InAlP2 [Cm] was studied in DFT-r2SCAN, where its elastic Debye temperature equals 394.4 K.
ordered Ga₀.₈Al₀.₂Sb [Imm2] was studied in DFT-PBE, where its elastic Debye temperature equals 253.3 K.